First-principles data

crystal, space group, functional, volume [Å³ per atom]
Sb7PS12, #6, SevenNet-0+D3(BJ) (machine-learned potential), 22.8
Ca4RhAg3, R-3m, mBEEF, 24.5
intermetallic Mn5FePt2Ni8, #2, SevenNet-l3i5 (machine-learned potential), 12.2
Al7P2N3Sb2, #8, DFT-PBEsol, 16.9